## Mn2PdAu5 (Pbam)
r²SCAN results
calculated E_g: 0.00 eV

## La6As2TeS3 (C2/m)
r2SCAN+rVV10 results
calculated E_g: 0.00 eV

## LaSc(BO3)2 (R-3)
HSE results
calculated E_g: 6.66 eV

## ScOI (C2/m)
HSE results
calculated E_g: 3.09 eV

## LiMgZnF6 (P42nm)
HSE results
calculated E_g: 0.81 eV

## CsNaMnCl4 (P21/m)
r2SCAN+U+rVV10 results
calculated E_g: 4.62 eV

## BaNiScS3 (P-1)
r²SCAN results
calculated E_g: 0.56 eV

## KUTiO5 (C2/c)
HSE results
calculated E_g: 3.81 eV

## Ca2Fe2O5 (Fmmm)
HSE results
calculated E_g: 2.99 eV

## Hf2ON2 (P1)
HSE results
calculated E_g: 3.04 eV

## YSc3Al8 (R3m)
r²SCAN results
calculated E_g: 0.00 eV

## Sm2Ru5Ga9 (I4/mmm)
r²SCAN results
remark: 4f levels left out
calculated E_g: 0.00 eV

## K6CaI8 (Fm-3m)
HSE results
calculated E_g: 5.13 eV

## CsLaSnI6 (P312)
HSE results
calculated E_g: 3.43 eV

## SrSb2S4 (Cmcm)
HSE results
calculated E_g: 0.70 eV

## La6GeP2Te3 (C2/m)
r2SCAN+rVV10 results
calculated E_g: 0.00 eV